C54 TiSi$_2$ (space group Fddd, no. 70) (relaxed using the r2SCAN functional, a the shortest axis and c the longest) was studied in r²SCAN, where its ballistic conductance per unit area across the (111) plane equals 0.640 ×10¹⁵ S/m².
Within transition-state theory on HSE06-D3(BJ)//r2SCAN+rVV10, the etch step *Ga + *OH + HF(g) + H2O(g) → *Ga-F + H2O(g) + H2O(g) (HF turning OH into H2O, with H2O as the proton's relay) on GaN(0001) surface with 3/4 ML OH and 1/4 ML H$_2$O atop the surface Ga atoms (1.05 nm² supercell) (remark: not checked against measurements; a barrierless path may exist; a lower path may exist; other bonds change too; the polar slab has an unscreened field; the products lie above the transition state; the surface is metastable, as it has a lower form) is found to have a log10 of the rate constant (s⁻¹) from the adsorbed state at 25 °C of 4.3, a log10 of the rate constant (s⁻¹) from the adsorbed state at 250 °C of 8.1 and a log10 of the rate constant (s⁻¹) from the adsorbed state at 600 °C of 10.1.
An In atom (bonded to 5 O; to 6 O without the defect; 2.42 Å from the defect) at an O vacancy (charge +2; the missing O was bonded to 2 In and 1 Zn; nearest metals In at 2.1 Å, In at 2.4 Å, Zn at 2.7 Å, Ga at 3.1 Å and Zn at 3.4 Å) in amorphous oxide with a metal composition of In:Ga:Zn = 2:1:2 was studied in LAK on r2SCAN geometries (remark: such values missed their lab check, which had only other elements; a learned potential made the glass), where its ¹¹⁵In nuclear quadrupole coupling constant (C_Q) equals -250 MHz.
Within transition-state theory on HSE06-D3(BJ)//r2SCAN+rVV10, the reaction O-MoCl4* + BH3 → O-MoHCl3* + BH2Cl (ligand swap with a co-reactant; following O-H* + MoCl5 → O-MoCl4* + HCl; the grafted Mo is bonded to one O of the surface) on silanol-terminated SiO$_2$(101) in the α-cristobalite structure, α$_{OH}$ = 4.9 OH/nm² (single silanols only) (1.63 nm² supercell) (remark: not checked against measurements; the products lie above the transition state) is found to have a log10 of the rate constant in s⁻¹ from the adsorbed state at 100 °C of 5.7, a log10 of the rate constant in s⁻¹ from the adsorbed state at 200 °C of 7.4, a log10 of the rate constant in s⁻¹ from the adsorbed state at 300 °C of 8.5 and a log10 of the rate constant in s⁻¹ from the adsorbed state at 400 °C of 9.3.
Within rev-vdW-DF2//r2SCAN+rVV10, TiCl4 adsorbed on aminated monoclinic HfO2(001), with 3.8 bridging NH2 and 3.8 bridging OH per nm² (coverage 0.95 per nm², intact) (remark: not checked against measurements; the surface is metastable, as it has a lower form) is found to have an adsorption energy, defined as E(adsorbate/surface) − E(surface) − E(free adsorbate) of -1.51 eV.
Within LAK on r2SCAN geometries, an O atom (neighbours Ga at 1.86 Å (which has 4 O), Zn at 2.03 Å (5 O), Zn at 2.05 Å (4 O), In at 2.21 Å (5 O); 2.35 Å from the defect) at interstitial H (charge -1; as H on metal; nearest metals Zn at 1.7 Å, In at 1.8 Å, Zn at 2.8 Å, In at 2.8 Å and Ga at 2.9 Å) in InGaZnO$_4$ in the amorphous state (remark: such values missed their lab check; a learned potential made the glass; usually not the lowest form at this charge; the sign means little, as η is near 1) is found to have a ¹⁷O quadrupole coupling C_Q (eQV_zz/h) of 1.15 MHz and a η$_Q$ of 0.83.
Within harmonic transition-state theory on rev-vdW-DF2, the reaction Ru(EtCp)(dmpd)* → Ru(dmpd)* + (EtCp)* on Ru(0001) precovered with 1.3 (EtCp) per nm² (1.59 nm² cell, dmpd: 2,4-dimethylpentadienyl) (remark: this method missed its lab check on clean surfaces' barriers; any barrier to entering the layer is left out; DFT didn't follow the whole path; the saddle is mainly another motion than the bond's breaking; may be too fast, as any rise to the separated fragments isn't counted) is found to have a log10 of the reactive sticking probability at 300 °C, assuming no blocking by the layer of -3.8.
an Si atom inserted into amorphous Ta$_4$N (starting positions at the largest voids, after relaxation, mean over sites) was studied in PBEsol on r2SCAN geometries (remark: the same calculation in r2SCAN missed its lab check; a learned potential made the glass; single hops understate the barrier to diffusion), where its single-hop diffusion barrier, easiest hop equals 2.12 eV and its solution energy at the saddle point of the lowest-barrier hop, relative to bulk Si equals 0.61 eV.
Within PBE0-D3(BJ)//ωB97X-D3(BJ), gaseous Zr(SH)2 (name: bis(sulfanyl)zirconium) (remark: the singlet is spin-contaminated, so the true gap may differ much; a ground state's spin is unsure) is found to have an electronic energy difference (singlet minus triplet) of 0.12 eV.
Within r2SCAN ΔSCF on r2SCAN+rVV10 geometries, a Cl atom (bonded to 3 Ir of the surface) of reacted ClF3 (split into Cl (on Ir) and 3 × F (on Ir)) on clean (111) surface of iridium (adsorbed at a surface density of 0.98 × 10¹⁴ per cm²) (remark: its lab check passed, but had no case like this; other products may be lower) is found to have a Cl 2p3/2 core-level binding energy relative to E$_F$ (calibrated against one experimental peak) of 198.72 eV.
Within ωB97M-V//ωB97X-D3(BJ), free-electron capture by gas-phase C$_2$F$_6$ with loss of neutral CF$_3$ to form CF$_3$⁻ (parent molecule: hexafluoroethane) (remark: not checked against measurements) is found to have an E$_{th}$ (thermochemical, 0 K) of 2.39 eV.
the gas-phase reaction Ru2F10 → 2 RuF5 was studied in ωB97M(2)//PBE0-D3(BJ) (remark: not checked against measurements; a ground state's spin is unsure), where its dissociation enthalpy ΔH$_{diss}$ at 298 K equals 201.8 kJ/mol.
wurtzite GaN alloyed with B at 4.17% of the cation sites ((0001) layer biaxially strained by -2%, one quasi-random Ga$_{46}$B$_2$N$_{48}$ structure, one polar domain) was studied in r2SCAN+rVV10 (remark: not checked against measurements), where its elastic constant C$_{11}$ equals 411 GPa, its elastic constant C$_{12}$ equals 170 GPa, its elastic constant C$_{13}$ equals 110 GPa, its elastic constant C$_{33}$ equals 457 GPa and its elastic constant C$_{44}$ equals 97 GPa.
a layer of atomic F on the Rh(111) surface (10.6 F/nm²) was studied in BEEF-vdW on rescaled rev-vdW-DF2 geometries (remark: the same calculation in rev-vdW-DF2 missed its lab check on pure metals), where its mean adsorption energy per F atom (F taken from gaseous HF minus ½ H2, negative if exothermic) equals 0.35 eV.
Within HSE06 on r2SCAN+rVV10 geometries, the tetragonal (P42/nmc) phase of HfO$_2$ doped with Gd on 12.5% of cation sites, with 3.12% of the O sites vacant for charge compensation (0 GPa, Hf$_{28}$Gd$_4$O$_{62}$ quasirandom supercell, single configuration) (remark: not checked against measurements; the tetragonal cell is distorted, and is tetragonal only on average; 4f levels left out) is found to have an energy of the highest filled state with respect to the polar Pca2_1 phase's, with the anions as the alignment reference of 0.05 eV and a ΔE$_C$ relative to the polar Pca21 phase (aligned at the anions) of 0.63 eV.
Al(CH$_3$CH(CH$_2$)CH$_3$)* + H* → Al* + CH$_3$CH(CH$_3$)CH$_3$* on Al/Rh-terminated RhAl(110) was studied in harmonic transition-state theory on optB88-vdW//rev-vdW-DF2 (remark: the same calculation in rev-vdW-DF2 missed its lab check on barriers), where its log10 of the site-normalized forward rate constant in s⁻¹ at unit coverages, 200 °C equals -5.7, its log10 of the site-normalized forward rate constant in s⁻¹ at unit coverages, 300 °C equals -2.4, its log10 of the site-normalized forward rate constant in s⁻¹ at unit coverages, 400 °C equals -0.1 and its log10(k$_{rev}$/s⁻¹) at 300 °C, per site at unit coverages equals 1.7.
The reaction SiH3CH3(g) → SiH2CH3* + H* (dissociative adsorption) at the two atoms of one dimer (bare Si and bare Si) on clean (2×1)-reconstructed Si$_{0.25}$Ge$_{0.75}$(001) (2.51 nm² supercell) was studied in transition-state theory on r2SCAN+rVV10 (remark: this method missed its lab check on barriers; one random arrangement of the alloy), where its log rate (base 10, s⁻¹ per free site) with the gas at 1 Torr as the initial state, at 300 °C equals 3.5, its log rate (base 10, s⁻¹ per free site) with the gas at 1 Torr as the initial state, at 400 °C equals 3.3, its log rate (base 10, s⁻¹ per free site) with the gas at 1 Torr as the initial state, at 500 °C equals 3.1, its log10 of the rate constant in s⁻¹ from the adsorbed state at 300 °C equals 9.8, its log10 of the rate constant in s⁻¹ from the adsorbed state at 400 °C equals 10.2 and its log10 of the rate constant in s⁻¹ from the adsorbed state at 500 °C equals 10.4.
Within scalar-relativistic PBE0, an isolated system of one neutral copper atom and one neutral silver atom (zero of energy at infinitely separated atoms, lowest electronic state obtained) (remark: not checked against measurements) is found to have a pair interaction energy at an interatomic distance of 1.3 Å of 37.09 eV, a pair interaction energy at an interatomic distance of 1.4 Å of 22.97 eV, a pair interaction energy at an interatomic distance of 1.5 Å of 13.88 eV, a pair interaction energy at an interatomic distance of 1.6 Å of 8.019 eV, a pair interaction energy at an interatomic distance of 1.8 Å of 1.831 eV and a pair interaction energy at an interatomic distance of 2 Å of -0.649 eV.
Within B2GP-PLYP-D3(BJ)//ωB97X-D3(BJ), gaseous RhClBr2 (name: dibromochlororhodium) (remark: not checked against measurements; a ground state's spin is unsure; not a one-electron transition, so may not be a spectrum's first strong band) is found to have a VDE of the anion of 4.50 eV.
the reactant complex of the gas-phase ligand exchange Pt(CH3)3Cp + BH3 → PtH(CH3)2Cp + BH2CH3 (spin multiplicity 1) was studied in ωB97X-D3(BJ), where its distance between the B and C atoms that become bonded in the reaction equals 3.63 Å and its Mayer bond order for the boron–carbon bond established in the course of the reaction equals 0.00.
gaseous Mo(PF3)6 (10 Pa in 100 Pa of N2) was studied in unimolecular rate theory on ωB97M(2)//PBE0-D3(BJ) (remark: the same calculation in ωB97M-V missed its lab check on main-group rates), where its common logarithm of the upper bound to the total one-step unimolecular thermal decomposition rate in s⁻¹ at 100 °C equals -5.8, its common logarithm of the upper bound to the total one-step unimolecular thermal decomposition rate in s⁻¹ at 200 °C equals -0.1, its common logarithm of the upper bound to the total one-step unimolecular thermal decomposition rate in s⁻¹ at 300 °C equals 3.6, its common logarithm of the upper bound to the total one-step unimolecular thermal decomposition rate in s⁻¹ at 400 °C equals 6.1 and its conservative (lower-bound) decomposition temperature, total one-step unimolecular rate of 0.01 s⁻¹ equals 160 °C.
the conversion of Ru(CH$_3$CH(CH$_2$)CH$_3$)Cl(CO)$_3$* + H* to RuCl(CO)$_3$* + CH$_3$CH(CH$_3$)CH$_3$* over the Al-terminated (100) surface of RuAl was studied in r2SCAN+rVV10//rev-vdW-DF2 (remark: this method puts whole depositions too far uphill), where its energy of reaction with all species adsorbed separately equals -1.08 eV.
Within B2GP-PLYP-D3(BJ)//ωB97X-D3(BJ), the reaction NF$_2$Br(g) → NF$_2$(g) + Br(g) (remark: not checked against measurements) is found to have a bond dissociation energy (BDE) at 0 K of 0.88 eV.
Within PBEsol ΔSCF on r2SCAN+rVV10 geometries, a surface Ti atom (bonded to 3 O, and to O of the adsorbate; 0.6 Å above the adsorbate-free surface's top heavy atom) beside adsorbed atomic O on (111) face of TiN with a full O adlayer, one-third H-capped, occupying the positions of the missing next N layer (adsorbed at a surface density of 1.08 × 10¹⁴ per cm²) (remark: its lab check passed, but had no case like this; an idealized termination; a bond of the surface opens) is found to have a Ti 2p3/2 binding energy shift relative to the substrate peak of 1.19 eV.
single Ti atom on freestanding GaS monolayer with one S vacancy in the top S layer was studied in HSE06+rVV10 on r2SCAN+rVV10 geometries (remark: not checked against measurements; leaving the opening costs more; a lower state that displaces an atom of the sheet isn't counted), where its trans-sheet penetration energy barrier measured from the deepest adsorption or binding site equals 1.71 eV.
Within r2SCAN + defect scattering theory, Si on Al's site in Al3Zr (space group I4/mmm) (the 4e Al site, D023 structure) (remark: not checked against measurements) is found to have a Δρ$_0$,avg/c in the dilute limit of 3.36 μΩ cm per at.%, a dilute-limit defect resistivity per at.% for current along a of 2.36 μΩ cm per at.% and a specific residual resistivity along the c axis (dilute limit) of 5.37 μΩ cm per at.%.
Within r²SCAN, Si (space group Fd-3m, no. 227) (shear plane (110), shear direction [001], remaining stresses zero) (remark: on a k-mesh that may miss the band edges) is found to have a computed bandgap under a shear strain of 35% of 0.00 eV.
Within r2SCAN ΔSCF, the fluorine interstitial next to a substitutional carbon dopant in diamond-cubic Ge (at the measured lattice, charge +1, atom: F with 2 Ge at 1.88 to 1.94 Å, part of the defect) (remark: such values missed their lab check, which had only other elements; one k-point can split like atoms by about 0.3 eV) is found to have a F 1s core-level binding energy shift relative to interstitial F in charge state -1 of 3.91 eV, a F 1s BE shift due to initial-state effects, relative to the F_i defect at q = -1 of 3.49 eV and a final-state contribution to the F 1s core-level shift relative to interstitial F in charge state -1 of 0.42 eV.
the gas-phase reaction Hf(OtBu)4 + NH3 → Hf(NH2)(OtBu)3 + tBuOH was studied in PBE0-D3(BJ), where its imaginary frequency of the transition state (absolute value) equals 765 cm-1, its d(N-H) of the breaking bond in the transition state equals 1.390 Å, its d(Hf-O) of the breaking bond in the transition state equals 2.218 Å, its O-H distance of the forming bond at the TS equals 1.125 Å and its Hf-N distance of the forming bond at the TS equals 2.239 Å.
Within r²SCAN, an In atom (bonded to 4 O at 2.02 to 2.13 Å) in amorphous oxide with a metal composition of In:Ga:Zn = 1:3:6 (no defects, quench #1) (remark: such values missed their lab check, which had only other elements; a learned potential made the glass) is found to have a ¹¹⁵In nuclear quadrupole coupling constant (C_Q) of -227 MHz and a η$_Q$ of 0.73.
YIr$_3$B$_2$ (space group P6/mmm, no. 191) (structure optimized with r2SCAN) was studied in GGA-PBEsol, where its ⟨v$_F$⟩ equals 5.94 ×10⁵ m/s.
rutile TiO2 with 1 Te for Ti in 8 formula units (stress-free, space group Cm, the ideal rutile cell's axes a ≤ b, single domain at 0 K and fixed strain) was studied in GGA-PBEsol (remark: the same calculation in r2SCAN+rVV10 missed its lab check; functionals disagree over twofold along one direction; functionals disagree on whether it's polar; the cell is polar, so this may be a frozen ferroelectric's response; the gap is narrow, which makes responses unsure; undoped rutile TiO2 comes out much too soft), where its average static permittivity ⟨ε$_s$⟩ equals 292, its static dielectric constant along a equals 206, its static dielectric constant along b equals 206 and its static k value in the c direction equals 466.